Formula  Space group  Theory  Mean plasma energy ħω_p [eV]
tetragonal Ti₂NbO₆ (titanium niobium oxide)  No. 136  r2SCAN, from the Fermi surface  2.62